With HSEsol, we obtain for orthorhombic Y2NiZnSi2 (Pmm2, #25) (at p = 7.5 GPa) (remark: doubtful: the cell's symmetry or starting geometry may have kept it from a lower structure) an average volume per atom of 17.3 Å³/atom.

With HSE, we obtain for orthorhombic Cu2SnS2Se (Imm2, #44) an average volume per atom of 21.4 Å³/atom.